Simulation summary

1. Zn₁₇MgY [R3m]: r²SCAN hyperbolic spectral bandwidth Δ(ħω) 0.00 eV, mean interband ε″ (800–2500 nm) 76
2. AuCa [Cmcm]: r²SCAN hyperbolic spectral bandwidth Δ(ħω) 0.00 eV, mean interband ε″ (800–2500 nm) 25
3. Pd₃Ca₂As [R-3m]: r²SCAN hyperbolic spectral bandwidth Δ(ħω) 0.00 eV, mean interband ε″ (800–2500 nm) 37
4. Sn₂PtRh₃ [Pmc2₁]: r²SCAN hyperbolic spectral bandwidth Δ(ħω) 0.00 eV, mean interband ε″ (800–2500 nm) 43
5. Al₇Ni₄Ca₃ [C2/m]: r²SCAN hyperbolic spectral bandwidth Δ(ħω) 0.00 eV, mean interband ε″ (800–2500 nm) 47
6. RhSrO₂ [Cmcm]: r²SCAN hyperbolic spectral bandwidth Δ(ħω) 1.94 eV, mean interband ε″ (800–2500 nm) 1.4
7. Ti₆ZnN₄ [Cmcm]: r²SCAN hyperbolic spectral bandwidth Δ(ħω) 0.00 eV, mean interband ε″ (800–2500 nm) 38
8. RhPd₂Si [Fmmm]: r²SCAN hyperbolic spectral bandwidth Δ(ħω) 0.00 eV, mean interband ε″ (800–2500 nm) 39
9. GaZnAuAg₂ [P2₁/m]: r²SCAN hyperbolic spectral bandwidth Δ(ħω) 0.00 eV, mean interband ε″ (800–2500 nm) 48
10. Zn₂Pt [Pnma]: r²SCAN hyperbolic spectral bandwidth Δ(ħω) 0.00 eV, mean interband ε″ (800–2500 nm) 39
11. AlCuHf₂ [P4/mmm]: r²SCAN hyperbolic spectral bandwidth Δ(ħω) 0.00 eV, mean interband ε″ (800–2500 nm) 41
12. Ga₃Au₂RhMg₃ [P-62m]: r²SCAN hyperbolic spectral bandwidth Δ(ħω) 0.00 eV, mean interband ε″ (800–2500 nm) 43